Calculated properties

zinc-blende GaAs (space group F-43m), V on Ga's site, neutral, 2 unpaired electrons
functional: hybrid DFT (HSE06)
remark: from a small supercell, whose images affect the defect strongly
diagonal element of the isotropic on-site force-constant matrix of V: 11.7 eV/Å²